[DFT-r2SCAN] CdPb3SeTe3 (Cm, #8), biaxially strained by +1% in the (001) plane: volume per atom = 33 Å^3/atom
[DFT-r2SCAN] AuAgMo16 (C2/m, #12): volume per atom = 16 Å^3/atom